CoRu₅Sn₆ in C2/m, (001) in-plane biaxial strain of +1.2%
functional: r2SCAN
magnetic moment per atom: 0.4 μB per atom

MnFe3Pd3Ni in Pmm2, +2.4% biaxial strain in the (001) plane
functional: vdW-DF-cx
magnetic moment per atom: 1.8 μB per atom

neptunyl fluoride (NpO₂F₂) in R-3m
functional: HISS
magnetic moment per atom: 0.2 μB per atom

MgFe2O3 in C2/m
functional: r2SCAN
magnetic moment per atom: 1.3 μB per atom